Computed values

r²SCAN run on tetragonal Ti2Ir3CuSi4 (P-4m2, tetragonal) finished: elastic stiffness coefficient c33 = 333.0 GPa, elastic stiffness coefficient c44 = 45.59 GPa, Hill-averaged Poisson ratio = 0.387
TPSSh run on trigonal YSc4GaN6 (P3m1, trigonal) finished: volume = 11.6 Å^3/atom
rev-vdW-DF2 run on trigonal V2Pt3S5Se5 (P3m1, trigonal) finished: magnetic moment per atom = 0.15 μ_B/atom
HSE06 run on wolframite InTaO4 (P2/c), -2% biaxial strain in the (010) plane finished: optical absorption threshold at 10 per micron = 5.832 eV, reflectance (589 nm) = 12.10 %, refractive index n (λ = 589 nm) = 2.067, optical extinction coefficient at a wavelength of 589 nm = 0.000, refractive index n (λ = 193 nm) = 3.087, optical extinction coefficient at a wavelength of 193 nm = 0.592
PBEsol run on trigonal Ag2CeN2 (P-3m1, trigonal), biaxially strained by -1.2% in the (0001) plane finished: N(E) within ~0.2 eV of EF = 0.228 states/eV per atom, total energy per atom referenced to zero strain = 2.589 meV per atom, average of the two in-plane principal stresses (tension taken as positive) = -2.161 GPa
WC run on rutile NbO2 (P4_2/mnm, tetragonal) finished: N(E) within ~0.2 eV of EF = 0.510 states/eV per atom
r²SCAN run on orthorhombic ordered SnSe0.5S1.5 (Pmc2_1, orthorhombic) finished: N(E) within ~0.4 eV of EF = 0.060 states/eV per atom
PET-OMAD-S (machine-learned potential) run on monoclinic Mg3AsCl3 (Pm, monoclinic) finished: formation energy = -1.30 eV per atom
PBEsol run on trigonal Mg4Zn2Se5Te (P3m1, trigonal) finished: hole effective mass mh* harmonically averaged over directions = 0.457 m_e
HSE06+D3(BJ) run on orthorhombic AgC2N3 (Cmcm, orthorhombic) finished: computed E_gap = 3.98 eV
LAK run on monoclinic CsAgS3 (C2/c, monoclinic), biaxially strained by +2% in the (001) plane finished: computed minimum direct energy gap = 2.165 eV
GFN1-xTB (tight binding) run on trigonal GeSi10C5 (P3m1, trigonal), at 4 gigapascals finished: volume = 13.3 Å^3/atom
r²SCAN run on orthorhombic SnSSe (I2_12_12_1, orthorhombic) finished: lattice parameter a = 5.922 angstrom, cell parameter along the b axis = 6.101 angstrom, c-axis length = 10.20 angstrom, density = 4.143 g/cc, mean nearest-neighbour distance = 2.459 angstrom
HSE06 run on hexagonal LuAu2 (P6/mmm, hexagonal) (remark: without LO-TO splitting) finished: highest phonon wavenumber at q = 0 (without LO–TO splitting) = 152 cm⁻¹
MS-B86bl run on monoclinic HfReSe3Te (Pm, monoclinic) finished: N(E) within ~0.4 eV of EF = 0.589 states/eV per atom
optB86b-vdW run on PBr2 (P-1) (remark: doubtful) finished: hole effective mass mh* harmonically averaged over directions = 1.441 m_e